{"formula": "alpha-quartz SiO2", "case": "Zr_Si–Li_i, total magnetic moment 0 μB for q = +1 and 1 μB for q = 0", "xc": "DFT (r2SCAN)", "remark": "this method missed its lab check", "(1+/0) donor level above the valence band [eV]": 5.27, "donor ionization energy (1+/0) [eV]": 1.33}